LaTi2Ga4(100) surface (I4/mmm), 10.3 Å film
functional: HISS
computed band gap: 0.00 eV

Hf5Si4 (P4_12_12)
functional: SG4
density of states within about 0.4 eV of the Fermi level: 0.508 states/eV per atom